Within r²SCAN+rVV10, polar orthorhombic (Pca21) HfO2 with Y on 3.12% of the cation sites, Gd on 3.12% of the cation sites and compensating vacancies on 1.56% of the O sites (stress-free, one quasi-random Hf30YGdO63 cell, single domain, axis 1 the long one and 3 along the polarization as counted from fluorite) (remark: not checked against measurements) is found to have an elastic constant C44 of 92 GPa, an elastic constant C55 of 87 GPa and an elastic constant C66 of 125 GPa.
the second transition state in the aqueous cleavage of the Ge-N bond of Ge(OH)3-NH2 (a cluster model of the oxidised surface of a nitride of Ge) by HCl (3 further explicit waters, etchant at 1 mol/L, its parts already together, associative path; at this point: Ge-N breaks) was studied in B3LYP-D4/C-PCM, where its Ge-N distance (bond to the leaving group) equals 2.853 Å and its magnitude of the imaginary frequency equals 140 cm-1.